Computed values

Calculations on the gas-phase reaction Cu(dmap)2 + H2O → Cu(OH)(dmap) + Hdmap (dmap: 1-dimethylamino-2-propoxo) with r2SCAN-D4//PBE0-D3(BJ) (remark: not checked against measurements; the saddle lies below the separated products; the barrier from the reactants' complex may be much higher) yield an activation enthalpy at 298 K (one step, from separated reactants) of -1.8 kJ/mol.